Calculated properties

trigonal GaVC2 in P3m1 was studied in DFT (PBEsol), where its electronic density of states near the Fermi level (within about 0.4 eV) equals 0.379 states/eV per atom.

Within r2SCAN meta-GGA, monoclinic ordered AgAl0.5In0.5W2O8 in P2 is found to have an electron effective mass m* of 3.19 m_e.

The (100) surface of Au3In in Pmmn (9.4 Å film) was studied in DFT (PBEsol), where its surface formation energy equals 0.85 J/m2.

Within HSEsol, a sheet of SnPtSe4 in C2/m (2 layers) is found to have an E_vac − E_CBM of 4.78 eV.

the tetragonal Au3CuIn2(110) surface in P4mm (5.0 Å film) was studied in r²SCAN+D4, where its work function Φ equals 4.55 eV.

Within DFT (PBE), V_O^{0} (next to 1 Nb and 2 Sb) in monoclinic NbSbO5 in Cc (28-atom cell) is found to have an average outward displacement of the defect's nearest neighbors of 0.106 Å and a maximum host-atom displacement of 0.415 Å.

cubic ordered Sn0.375Ge0.625 in P-43m was studied in DFT (PBEsol), where its electronic density of states near the Fermi level (within about 0.4 eV) equals 0.079 states/eV per atom and its ΔE_mix vs. Fd-3m Ge and Fd-3m Sn equals 36.58 meV/atom.

the orthorhombic HfO2(001) surface in Pbca (15.1 Å film) was studied in DFT (PBEsol), where its valence band maximum below the vacuum level equals 7.24 eV.

Within r2SCAN meta-GGA, O_N in orthorhombic Al2GaBNP3 in Amm2 (1 in 4) (remark: doubtful: it includes the strain energy of another functional's geometry) is found to have an energy of substitution of -1.80 eV.

trigonal MoW2O9 in P-3m1 was studied in DFT (PBEsol), where its cell volume per atom equals 13.7 A^3/atom.

Within optB88-vdW, Bi substituting for Se (site 1 of 2) in Pt2SSe2Te in Pm (12.5% Bi) is found to have an electronic density of states near the Fermi level (within about 0.4 eV) of 0.273 states/eV per atom.

cubic CrSi in P213 was studied in r2SCAN meta-GGA, where its electronic density of states near the Fermi level (within about 0.2 eV) equals 0.966 states/eV per atom.